First-principles data

silicon at the Σ9 (114)[1-10] symmetric tilt grain boundary in fcc copper, 1.08 nm² per solute atom by GGA-PBEsol (remark: only its sign in r2SCAN was checked against measurements) => Rice-Wang change in cleavage work per impurity atom (negative when embrittling), impurity at its minimum-energy site on either cleaved surface -0.18 eV
Cl substituted at Sc sites of the Al3Sc(111)/wurtzite AlN(000-1) coincidence interface, N-terminated on the AlN side, interfacial solute density of one atom per 1.16 nm², 4:13 surface cells in coincidence at 13.9°, AlN side strained by 3.2% and 3.2% by GGA-PBEsol (remark: the same calculation in r2SCAN missed its lab check; an idealized interface, with no sites tried inside the AlN; a lower, rearranged form isn't counted; the conductor would break within itself first; the fracture surfaces are metastable; includes a transfer of charge that parted faces wouldn't have) => change in Griffith work of interfacial separation per solute atom (Rice-Wang, negative if embrittling), solute on the AlN fracture surface -0.03 eV
Mg_Ni substitutional defect at the Σ5 (310)[001] symmetric tilt GB in NiSi2 (fluorite), 0.92 nm² per solute atom by RPBE (remark: not checked against measurements; may depend strongly on the coverage; the fracture surfaces are metastable; the cut leaves faces that lie above the crystal's plain ones) => Rice-Wang change in cleavage work per impurity atom (negative when embrittling), impurity at its minimum-energy site on either cleaved surface -1.25 eV
interfacial Co in the Ir(111)/N-TaN(0001) coincidence interface (N-terminated TaN, WC structure type), interfacial solute density of one atom per 1.02 nm², 16:13 surface cells in coincidence at 13.9°, TaN side strained by 2.7% and 2.7% by GGA-PBEsol (remark: the same calculation in r2SCAN missed its lab check; an idealized interface, with no sites tried inside the TaN; the fracture surfaces are metastable) => change in Griffith work of interfacial separation per solute atom (Rice-Wang, negative if embrittling), solute on the iridium fracture surface -0.96 eV